DFT results

Compound & System & Functional & Remark & Result \\
\hline
amorphous In-Zn oxide (In:Zn = 5:1) & O atom (bonded to 4 In; 2.77 Å from the defect) at interstitial H (charge -1; as H on metal; nearest metals In at 1.9 Å, In at 2.0 Å, In at 2.9 Å, In at 3.1 Å and In at 3.3 Å) & r²SCAN & such values missed their lab check; a learned potential made the glass; usually not the lowest form at this charge; includes a lasting rearrangement of the glass & quadrupole coupling C_Q of ¹⁷O 2.76 MHz; field-gradient asymmetry η 0.57 \\
amorphous gallium-zinc oxide (2:1 Ga:Zn) & O atom (bonded to 2 Ga and 1 Zn at 1.85 to 1.95 Å), melt-quench model no. 4, without defects & r²SCAN with semicore states & such values missed their lab check; a learned potential made the glass & quadrupole coupling C_Q of ¹⁷O 5.87 MHz \\
amorphous indium-gallium oxide (1:2 In:Ga) & O atom (bonded to 3 Ga; 2.96 Å from the defect) at interstitial H (charge -1; as a hydroxyl; nearest metals Ga at 2.4 Å, In at 2.8 Å, Ga at 2.9 Å, Ga at 3.1 Å and Ga at 3.4 Å) & r²SCAN & such values missed their lab check; a learned potential made the glass; metals trap two of the electrons, and in HSE06 such forms are almost never as stable as charge +1 & quadrupole coupling C_Q of ¹⁷O 5.93 MHz; field-gradient asymmetry η 0.30 \\
amorphous In-Ga oxide (In:Ga = 1:5) & O atom (bonded to 1 In and 2 Ga at 1.84 to 2.13 Å), defect-free, quenched sample 5 & LAK on r²SCAN geometries & such values missed their lab check; a learned potential made the glass & quadrupole coupling C_Q of ¹⁷O 5.14 MHz \\